At the r2SCAN meta-GGA level, Al2O3 (Cmc21) (+1% equibiaxial strain in (001)) shows a distance from O to its farthest first-shell neighbor of 1.808 Å and a relative change in the (001) interplanar spacing of -0.572 %.
According to r2SCAN meta-GGA, SnSiO4 (Cmmm) (uniaxial strain ε = -1% along [001]) has a distance from O to its farthest first-shell neighbor of 2.282 Å and an average Poisson strain of 0.303 %.
At the r2SCAN meta-GGA level, Ta2O5 (Pmmn) (-1% uniaxial strain along [001]) shows a distance from O to its farthest first-shell neighbor of 2.207 Å and an average Poisson strain of 0.173 %.
According to r2SCAN meta-GGA, TiZnO3 (P-1) (-1% equibiaxial strain in (001)) has a distance from O to its farthest first-shell neighbor of 2.156 Å and a relative change in the (001) interplanar spacing of 1.117 %.